DFT results

HSEsol run on Ir13AuRh2 (space group Pmma), middle impurity pair (remark: doubtful: it includes the strain energy of another functional's geometry) finished: pair association energy (negative favors association) = 0.036 eV
HSE06 run on ordered AlP0.5Sb0.5 (space group Pmc2_1) finished: cell length a = 4.095 angstrom, lattice parameter b = 7.110 angstrom, c = 6.740 angstrom, ρ_calc = 3.499 g/cm^3, mean nearest-neighbour (NN) spacing = 2.449 angstrom, shortest interatomic distance d_min = 2.378 angstrom
r2SCAN run on CoCuIn2 (space group P6/mmm) finished: cell length a = 5.251 angstrom, c = 9.014 angstrom
optB88-vdW run on Hf2Ge (101) (space group I4/mcm), t_film = 10.2 Å finished: density of states N(E) averaged over approximately E_F ± 0.2 eV = 0.664 states/eV per atom